Calculated properties

With r²SCAN, we obtain for TiNb2Mo6 [P-1, no. 2] a 450 nm reflectance of 60 %, a 550 nm reflectance of 60 %, a 633 nm reflectance of 62 % and a 650 nm reflectance of 63 %.

With r²SCAN, we obtain for ThP2 [Pnma, no. 62] a 450 nm reflectance of 53 %, a 550 nm reflectance of 49 %, a 633 nm reflectance of 47 % and a 650 nm reflectance of 46 %.

With r²SCAN+rVV10, we obtain for Sn3Sb4 [R-3m, no. 166] a 450 nm reflectance of 86 %, a 550 nm reflectance of 85 %, a 633 nm reflectance of 85 % and a 650 nm reflectance of 85 %.

Calculations on Ti5InBi2 [I4/mcm] with r²SCAN yield a 450 nm reflectance of 44 %, a 550 nm reflectance of 44 %, a 633 nm reflectance of 47 % and a 650 nm reflectance of 48 %.

Calculations on CuGaO2 [I-42d, no. 122] with r²SCAN yield a 450 nm reflectance of 10 %, a 550 nm reflectance of 10 %, a 633 nm reflectance of 10 % and a 650 nm reflectance of 10 %.

With r²SCAN+rVV10, we obtain for BaSnSb [P-6m2, no. 187] a 450 nm reflectance of 47 %, a 550 nm reflectance of 42 %, a 633 nm reflectance of 41 % and a 650 nm reflectance of 41 %.

With r²SCAN+rVV10, we obtain for AgTe5 [Cm, no. 8] a 450 nm reflectance of 55 %, a 550 nm reflectance of 52 %, a 633 nm reflectance of 50 % and a 650 nm reflectance of 49 %.

Calculations on Nb5Ga2Al [I4/mcm, no. 140] with r²SCAN yield a 450 nm reflectance of 49 %, a 550 nm reflectance of 51 %, a 633 nm reflectance of 51 % and a 650 nm reflectance of 51 %.

With r²SCAN, we obtain for Rh3PtB2 [Pm] a 450 nm reflectance of 47 %, a 550 nm reflectance of 56 %, a 633 nm reflectance of 59 % and a 650 nm reflectance of 59 %.

With r²SCAN, we obtain for NiRh4ZnIn2 [P4/mmm, no. 123] a 450 nm reflectance of 56 %, a 550 nm reflectance of 57 %, a 633 nm reflectance of 59 % and a 650 nm reflectance of 59 %.

Calculations on Y3RhAl3Sn2 [P-62m, no. 189] with r²SCAN yield a 450 nm reflectance of 51 %, a 550 nm reflectance of 49 %, a 633 nm reflectance of 51 % and a 650 nm reflectance of 50 %.

With r²SCAN, we obtain for MgRhCu2 [I-4m2, no. 119] a 450 nm reflectance of 55 %, a 550 nm reflectance of 53 %, a 633 nm reflectance of 57 % and a 650 nm reflectance of 58 %.

Calculations on LaY3Te4 [Cmmm, no. 65] with r²SCAN+rVV10 yield a 450 nm reflectance of 10 %, a 550 nm reflectance of 24 %, a 633 nm reflectance of 42 % and a 650 nm reflectance of 45 %.

Calculations on MnIr3Al4 [Pmmm, no. 47] with r²SCAN yield a 450 nm reflectance of 40 %, a 550 nm reflectance of 43 %, a 633 nm reflectance of 49 % and a 650 nm reflectance of 50 %.

With r²SCAN, we obtain for ErFe4B [P6/mmm, no. 191] a 450 nm reflectance of 54 %, a 550 nm reflectance of 57 %, a 633 nm reflectance of 59 % and a 650 nm reflectance of 59 %.

Calculations on TiNbPdAl [P4mm, no. 99] with r²SCAN yield a 450 nm reflectance of 51 %, a 550 nm reflectance of 57 %, a 633 nm reflectance of 59 % and a 650 nm reflectance of 59 %.